theta-aluminum(III) oxide by DFT-r2SCAN => bulk modulus 205 GPa; vs lab value: Al2O3 (phase not stated): bulk modulus = 239 GPa